{"formula": "BBe2F2NaO3", "sg": "R32", "case": "wavelength: 1064", "xc": "at 1064 nm, r2SCAN carried to HSE06's gap by Miller's rule", "largest effective NLO coefficient among phase-matching directions at 1064 nm [pm/V]": 0.45, "squared phase-matched non-linear coefficient over refractive index cubed at 1064 nm [pm²/V²]": 0.063, "orientationally averaged second-order non-linear coefficient d for a 1064 nm pump [pm/V]": 0.34, "maximum second-order NLO coefficient d with the second harmonic co-polarized with the 1064 nm pump [pm/V]": 0.49}